DFT results

TaNbB$_{2}$ (tantalum niobium boride) (Amm2), (010) surface plane, 4.9 Å thick layer by DFT-PBEsol -> surface energy γ 4.28 J/m²
ZrTa$_{2}$ intermetallic (I4/mmm), (100) surface plane, 8.4 Å thick layer by WC -> theoretical E$_{g}$ 0.00 eV